Calculated properties

r²SCAN run on Ti3NbGe8 in C222 finished: lattice constant a = 8.630 Å, b = 8.791 Å, lattice constant c = 5.027 Å
r²SCAN run on B11 AuTi, titanium-site rhenium (Re_Ti), 1 of 16 replaced finished: lattice constant a = 3.325 Å, lattice constant c = 6.059 Å, ⟨dNN⟩ (dopant site, 14-fold coordination) = 2.976 Å, ΔV/V (per-atom volumes) = -0.466 %
r²SCAN run on Y4SiSeS2 in P2/m, sulfur-site nitrogen (N_S) (site 1 of 2), N doping level: 12.5% finished: lattice constant a = 6.879 Å, b = 3.981 Å, lattice constant c = 6.975 Å, ⟨dNN⟩ (dopant site, 6-fold coordination) = 2.550 Å, ΔV/V (per-atom volumes) = -1.879 %
r²SCAN run on GaPtCa in P-6m2 finished: lattice constant a = 4.280 Å, lattice constant c = 4.072 Å
r²SCAN run on PdNb in C2/m finished: lattice constant a = 9.247 Å, b = 2.860 Å, lattice constant c = 5.066 Å, volumetric mass density = 10.08 g/cc, average nearest-neighbour interatomic distance = 2.694 Å, β (conventional cell) = 101.4 °
r²SCAN run on CoSn8 in P-62m finished: lattice constant a = 8.062 Å, lattice constant c = 4.032 Å, volumetric mass density = 7.379 g/cc, average nearest-neighbour interatomic distance = 2.852 Å, separation of the closest pair of atoms = 2.727 Å
r²SCAN run on CuCo3TaTi in R3m finished: lattice constant a = 4.761 Å, lattice constant c = 11.33 Å
r²SCAN run on hexagonal Pd2Si, silicon-site rhenium (Re_Si) (site 2 of 2), Re doping level: 16.7% finished: lattice constant a = 6.677 Å, lattice constant c = 3.379 Å, ⟨dNN⟩ (dopant site, 9-fold coordination) = 2.680 Å, ΔV/V (per-atom volumes) = 2.761 %
HSE06+D3 run on ZnBeI4 in C2, iodine-site selenium (Se_I), 1 of 24 replaced finished: lattice constant a = 6.085 Å, b = 6.389 Å, lattice constant c = 11.80 Å, ⟨dNN⟩ (dopant site, 2-fold coordination) = 2.315 Å, ΔV/V (per-atom volumes) = -1.680 %
r²SCAN run on In4Pt3 in R-3m, indium-site gallium (Ga_In) (7-fold site), 1 of 16 replaced finished: lattice constant a = 4.179 Å, lattice constant c = 28.86 Å, ⟨dNN⟩ (dopant site, 7-fold coordination) = 2.745 Å, ΔV/V (per-atom volumes) = -1.300 %
PBEsol run on D03 GaFe3, iron-site beryllium (Be_Fe) (next to 4 Fe and 4 Ga), 1 of 24 replaced finished: lattice constant a = 5.655 Å, ⟨dNN⟩ (dopant site, 8-fold coordination) = 2.438 Å, ΔV/V (per-atom volumes) = -0.681 %
r²SCAN run on AlIn5N4P2 in P3m1, indium-site zinc (Zn_In) (site 5 of 5), Zn doping level: 5% finished: lattice constant a = 3.624 Å, lattice constant c = 18.36 Å, ⟨dNN⟩ (dopant site, 3-fold coordination) = 2.105 Å, ΔV/V (per-atom volumes) = -1.456 %
HSE06 run on Be2SeTe in P-4m2, selenium-site antimony (Sb_Se), 1 of 16 replaced finished: lattice constant a = 3.836 Å, lattice constant c = 5.377 Å, ⟨dNN⟩ (dopant site, 4-fold coordination) = 2.441 Å, ΔV/V (per-atom volumes) = 0.820 %
PBEsol run on CsCl-type AlRh, aluminum-site ruthenium (Ru_Al), Ru doping level: 6.25% finished: lattice constant a = 2.980 Å, ⟨dNN⟩ (dopant site, 8-fold coordination) = 2.627 Å, ΔV/V (per-atom volumes) = 0.769 %
r²SCAN run on LaBaSi2 in Cmcm finished: lattice constant a = 4.667 Å, b = 14.85 Å, lattice constant c = 6.754 Å, volumetric mass density = 4.719 g/cc, average nearest-neighbour interatomic distance = 2.881 Å, separation of the closest pair of atoms = 2.452 Å
r2SCAN+D3(BJ) run on ZrTe5 in Cmcm, tellurium-site chlorine (Cl_Te) (next to 4 Te and 2 Zr), 1 of 30 replaced finished: lattice constant a = 3.975 Å, b = 14.67 Å, lattice constant c = 13.84 Å, ⟨dNN⟩ (dopant site, 6-fold coordination) = 3.131 Å, ΔV/V (per-atom volumes) = -0.422 %